{"compound": "Ti3V2Al", "space_group": "Cmmm", "method": "vdW-DF2", "remark": "doubtful: the cell and its end members may not have kept one structure", "energy of mixing from V5Al and Ti5Al in the Cmmm structure [meV/atom]": 47.27}